First-principles data

When a neutral Cr atom interacting with a neutral Fe atom in vacuum (lowest electronic state found) is calculated with scalar-relativistic r²SCAN, the highest occupied orbital energy (1.8 Å apart) is -3.48 eV and the highest occupied orbital energy (2 Å apart) is -3.47 eV.